DFT results

Q: What does r2SCAN meta-GGA give for NbNiGe (space group P4/nmm)?
A: The ρλ along the c-axis is 7.503 10⁻¹⁶ Ω m².

Task: estimate the r2SCAN meta-GGA result for Al3PAs2 (space group Imm2) (-1.5% biaxial strain in the (001) plane).
Answer: first-shell P bond distance (max.) 2.378 angstrom and (001) out-of-plane strain 1.421 %

Task: estimate the r2SCAN meta-GGA result for InAl4N2P3 (space group R3m).
Answer: lattice constant a 3.650 angstrom, c 44.86 angstrom, mass density 3.308 g cm⁻³, average nearest-neighbor distance ⟨d_NN⟩ 2.110 angstrom, minimum first-shell coordination distance d_min of N 1.872 angstrom and first-shell N bond distance (max.) 1.885 angstrom

Task: estimate the DFT (PBEsol) result for Zr6CoIn2 (space group P-62m).
Answer: formation energy from the elements -0.3 eV/atom

Task: estimate the DFT (PBEsol) result for CdScAsSe (space group R3m) (on the lattice of CdYAsSe).
Answer: static relative permittivity 14

Q: What does HSE12+SOC give for LaRhC2 (space group Amm2)?
A: The calculated band-gap energy is 0.0 eV.

Task: estimate the HSE06 hybrid DFT result for Au3Al (space group P4/mmm).
Answer: calculated band-gap energy 0.0 eV

Task: estimate the HSE06 hybrid DFT result for LaInO3 (space group P6_3/mmc).
Answer: lattice constant a 3.822 angstrom, c 12.33 angstrom, mass density 6.424 g cm⁻³, average nearest-neighbor distance ⟨d_NN⟩ 2.171 angstrom, minimum first-shell coordination distance d_min of In 2.073 angstrom and first-shell In bond distance (max.) 2.207 angstrom

Task: estimate the SevenNet-l3i5 (machine-learned potential) result for MgCaZn3O5 (space group Imm2).
Answer: average volume per atom 13 Å^3/atom

Q: What does DFT-LDA give for Mg2CdZnTe2Se2 (space group Pmm2)?
A: The average volume per atom is 28 Å^3/atom.

Q: What does r2SCAN meta-GGA give for CdAlAsSe (space group R3m) (-3% biaxial strain in the (0001) plane)?
A: The energy difference ΔE with respect to the unstrained lattice is 18.60 meV per atom and the mean in-plane stress (negative in compression) is -3.948 GPa.

Q: What does Stillinger-Weber (force field) give for Cd3Hg3Se5Te (space group P3m1) (remark: without LO-TO splitting)?
A: The highest optical phonon frequency at Γ is 251 cm-1.